Computed values

Task: estimate the r²SCAN+rVV10 result for P63/mmc AlTi4N3 (0001) on top of Pbcn V2C (010).
Answer: work of separation 4.98 J m⁻², shortest interatomic distance across the interface 2.20 angstrom and work function of AlTi4N3 minus that of V2C 1.26 eV

Task: estimate the HSE06 result for interfacial aluminum impurity on silicon lattice sites, CoSi2(001) on Si(001), with half a monolayer of cobalt (2D concentration of 1.69×10¹⁴ atoms per cm²) (remark: an idealized interface; the same calculation in r2SCAN failed its lab check).
Answer: Schottky barrier height for electrons 0.84 eV and hole Schottky barrier height 0.32 eV

Task: estimate the HSE06 result for an interstitial copper atom at the interface of In0.25Ga0.75As grown on (001)-oriented GaAs (2D concentration of 1.56×10¹⁴ atoms per cm²).
Answer: energy of an interstitial in bulk GaAs relative to the main interface site 0.13 eV, ΔE (main interface site → interfacial interstitial site) 0.00 eV and energy of an interstitial in bulk In0.25Ga0.75As relative to the main interface site -0.11 eV

Q: What does HSE06 + spin-orbit coupling give for the AlAs1−xPx (x = 0.125)–InxGa1−xAs (x = 0.0625) heterointerface on GaAs(001)?
A: The band offset CBM(In0.0625Ga0.9375As) − CBM(AlAs0.875P0.125) is -0.123 eV, the band offset VBM(AlAs0.875P0.125) − VBM(In0.0625Ga0.9375As) is -0.660 eV, the computed bandgap of AlAs0.875P0.125 is 1.974 eV and the computed bandgap of In0.0625Ga0.9375As is 1.191 eV.

Q: What does r²SCAN with HSE06 band edges give for TiB2 on O-terminated diamond (001) (remark: this method failed its lab check)?
A: The Schottky barrier height for electrons is 3.47 eV and the Schottky barrier height for holes is 1.83 eV.

Q: What does r²SCAN with HSE06 band edges give for C49-TiSi2 on Si (001), with interfacial B (remark: this method failed its lab check)?
A: The Schottky barrier height for electrons is 0.62 eV and the Schottky barrier height for holes is 0.50 eV.

Q: What does r²SCAN+rVV10 give for P6/mmm BaAg5(11-21) on F-43m BeS(110) (remark: this method failed a lab check: work of separation)?
A: The work of separation is 0.57 J m⁻².

Task: estimate the r²SCAN with HSE06 band edges result for crystalline W3Tc on amorphous HfO2 with 2 O/nm² between them (remark: a learned potential made the glass; doubtful).
Answer: Schottky barrier height for holes 3.84 eV